Simulation summary

DD-RSH-CAM+SOC predicts that a Te atom occupying a Se lattice site (TeSe) (site 3 of 3) in monoclinic Ge2SSe3 [Cm] (doped with 5.56% tellurium) has a calculated max. energy gap near EF of 2.454 eV and a calculated energy gap between occupied and unoccupied states of 2.454 eV.

r2SCAN+D4 gives a P atom occupying a Se lattice site (PSe) (6-fold site) in monoclinic Bi8Se3 [C2/m] (1 in every 9 substituted) (remark: doubtful) a substitution energy of 0.97 eV.

DFT (r2SCAN) gives a tetragonal Ni8Sb(101) slab [I4/mmm] (d_slab = 12.9 Å) (remark: doubtful: it includes the strain energy of another functional's geometry) an E_surf of 2.06 J m-2.

r2SCAN50 predicts that a Sb atom occupying a P lattice site (SbP) in rhombohedral K4BeP2 [R-3m] (1 in every 14 substituted) has a calculated max. energy gap near EF of 3.837 eV and a calculated energy gap between occupied and unoccupied states of 3.837 eV.